Compound  System  Theory  Surface deformation energy [eV]  Adsorbate deformation energy [eV]  Interaction energy between the deformed adsorbate and the deformed surface [eV]  E_ads,nl (nonlocal dispersion part of the adsorption energy) [eV]
Zr(NMe2)4 adsorbed on bare hexagonal La2O3(0001)  molecular adsorption, coverage 0.83 nm⁻²  r2SCAN+rVV10  0.34  1.05  -4.07  -1.01